DFT results

1. ordered Ta0.5Nb0.5Co4Cu (No. 115), 1/1 superlattice: OFR2 (remark: doubtful) optical reflectance for 589 nm light 59.89 %, RI at 589 nm 3.314, k at 589 nm 3.799, RI at 193 nm 0.867, k at 193 nm 2.236
2. SnCdCuAgSe2S2 (No. 5), 1/1 superlattice: DFT (PBEsol) optical reflectance for 589 nm light 22.58 %, RI at 589 nm 2.580, k at 589 nm 0.716, RI at 193 nm 1.896, k at 193 nm 1.928
3. SnAg3 (No. 44): LAK optical reflectance for 589 nm light 71.97 %, RI at 589 nm 2.159, k at 589 nm 4.564, RI at 193 nm 0.926, k at 193 nm 1.575
4. ordered Ta3Al0.5Ga0.5 (No. 12), 2/2 superlattice: r2SCAN meta-GGA optical reflectance for 589 nm light 55.39 %, RI at 589 nm 3.553, k at 589 nm 3.336, RI at 193 nm 1.703, k at 193 nm 2.404
5. MgCu2SnSe2S2 (P2), 1 + 1 superlattice: DFT (PBEsol) optical reflectance for 589 nm light 24.79 %, RI at 589 nm 2.757, k at 589 nm 0.740, RI at 193 nm 2.257, k at 193 nm 2.026
6. Y2TaNbO8 (P2/c), 2 + 2 superlattice: DFT (PBEsol) optical reflectance for 589 nm light 16.29 %, RI at 589 nm 2.354, k at 589 nm 0.000, RI at 193 nm 2.621, k at 193 nm 0.944
7. TaNbZn4Tl2 (P4/mmm), 2 + 2 superlattice: DFT (PBEsol) (remark: doubtful: the k-mesh, or the interpolation on it, may be too coarse) optical reflectance for 589 nm light 52.91 %, RI at 589 nm 4.215, k at 589 nm 2.934
8. CePt4 (I4/mmm): DFT-LDA optical reflectance for 589 nm light 62.51 %, RI at 589 nm 3.823, k at 589 nm 4.186, RI at 193 nm 1.267, k at 193 nm 1.868
9. TiScGe (No. 129): DFT (PBEsol) optical reflectance for 589 nm light 54.97 %, RI at 589 nm 3.495, k at 589 nm 3.292, RI at 193 nm 1.701, k at 193 nm 2.349
10. WTaHf2Si2 (No. 31), 2/2 superlattice: SG4 optical reflectance for 589 nm light 54.21 %, RI at 589 nm 3.727, k at 589 nm 3.196, RI at 193 nm 2.042, k at 193 nm 2.183
11. Nb3Ti3Si2 (No. 25), 1/1 superlattice: r2SCAN meta-GGA optical reflectance for 589 nm light 56.23 %, RI at 589 nm 3.575, k at 589 nm 3.427, RI at 193 nm 1.635, k at 193 nm 2.250
12. Co2Ru2MoNb (No. 164), 2/2 superlattice: r2SCAN meta-GGA optical reflectance for 589 nm light 65.58 %, RI at 589 nm 5.176, k at 589 nm 4.691, RI at 193 nm 1.017, k at 193 nm 2.858
13. ordered Cu2GeTe0.5S0.5Se2 (No. 8), 2/2 superlattice: r2SCAN meta-GGA optical reflectance for 589 nm light 33.41 %, RI at 589 nm 3.105, k at 589 nm 1.341, RI at 193 nm 2.139, k at 193 nm 1.664
14. RuPdBaGe2 (No. 119): DFT (PBEsol) optical reflectance for 589 nm light 49.21 %, RI at 589 nm 2.930, k at 589 nm 2.762, RI at 193 nm 1.784, k at 193 nm 1.675
15. Zn2FeMnZr4 (No. 123), 1/1 superlattice: AM05 optical reflectance for 589 nm light 56.39 %, RI at 589 nm 3.511, k at 589 nm 3.443, RI at 193 nm 1.138, k at 193 nm 2.268
16. Ga2Al2N2PAs (No. 8), 2/2 superlattice: DFT (PBEsol) optical reflectance for 589 nm light 25.61 %, RI at 589 nm 3.007, k at 589 nm 0.338, RI at 193 nm 2.041, k at 193 nm 2.398
17. HfVNi2Ge2 (Pmm2), 1 + 1 superlattice: r2SCAN meta-GGA optical reflectance for 589 nm light 48.98 %, RI at 589 nm 3.375, RI at 193 nm 1.790, k at 193 nm 2.209
18. Nb2Pd (I4/mcm): WC optical reflectance for 589 nm light 64.81 %, RI at 589 nm 3.144, k at 589 nm 4.309, RI at 193 nm 1.203, k at 193 nm 2.128
19. MnOF2 (No. 123): r2SCAN meta-GGA optical reflectance for 589 nm light 18.68 %, RI at 589 nm 0.956, k at 589 nm 0.936, RI at 193 nm 1.006, k at 193 nm 0.650
20. IrGe (Pnma): DFT (PBEsol) optical reflectance for 589 nm light 43.29 %, k at 589 nm 2.151, RI at 193 nm 2.222, k at 193 nm 2.525
21. SnNi2Co2U (No. 44), 1/1 superlattice: DFT (PBEsol) optical reflectance for 589 nm light 57.83 %, RI at 589 nm 3.672, k at 589 nm 3.606, RI at 193 nm 1.328, k at 193 nm 2.443
22. Ti4Cd2SiC (No. 10), 1/1 superlattice: DFT (PBEsol) optical reflectance for 589 nm light 52.34 %, RI at 589 nm 2.813, k at 589 nm 3.011, RI at 193 nm 1.103, k at 193 nm 2.161
23. W2TiTa (No. 47), 3/3 superlattice: DFT (PBEsol) optical reflectance for 589 nm light 50.55 %, RI at 589 nm 3.004, k at 589 nm 2.875, RI at 193 nm 1.090, k at 193 nm 3.054
24. BaPdRuSiGe (C222), 2 + 2 superlattice: r2SCAN meta-GGA optical reflectance for 589 nm light 43.75 %, RI at 589 nm 2.784, k at 589 nm 2.340, RI at 193 nm 1.736, k at 193 nm 1.524